Simulation summary

| Compound | Case | Theory | Remark | Mo–Cl distance between the reacting atoms in the transition state [Å] | Mo–W distance between the reacting atoms in the transition state [Å] | Cl–W distance between the reacting atoms in the transition state [Å] |
|---|---|---|---|---|---|---|
| clean tungsten (110) surface | reaction MoCl5 → MoCl4* + Cl* at a full inhibitor layer of 1,3-diisopropylimidazol-2-ylidene (bound by IiPr → C9H15N2* + ½ H2; 1.3 per nm²), 1.48 nm² cell | r2SCAN+rVV10 | an unconfirmed saddle; the inhibitors move aside, over an unknown barrier | 2.74 | 2.93 | 2.53 |